First-principles data

We ran r²SCAN on Ca2YAu in P4mm and found that its unscreened plasma frequency is 3.25 eV, its v_F,rms is 4.42 ×10⁵ m/s, its ρλ is 22.7 ×10⁻¹⁶ Ω m², its minimum plasma frequency is 3.02 eV, its largest principal value of ω_p is 3.66 eV and its ρλ along the most favorable axis is 18.2 ×10⁻¹⁶ Ω m². When orthorhombic Mg3CrN4 in No. 31 is calculated with r²SCAN, the effective mass of holes in the a direction is 1.5 m_e, the hole effective mass along the c axis is 1.9 m_e and the effective mass of holes in the b direction is 2.1 m_e.